Calculated properties

Q: What does rev-vdW-DF2 give for the band of the O-H stretch of OH bonded to Hf (the 3rd highest in wavenumber of 3 such; one mode per cell) at the reacting site after the step O-HfCl(OH)2* + H2O → O-Hf(OH)3* + HCl (earlier: HfCl4 binds at O-H and loses Cl as HCl, then H2O replaces the grafted group's Cl with OH, releasing HCl (twice)) on α-cristobalite SiO2(101) with 4.9 single silanols per nm² (1.6 nm² cell) (remark: such values missed their lab check in r2SCAN+rVV10; the product may have lower forms)?
A: The harm. freq. is 3683 1/cm.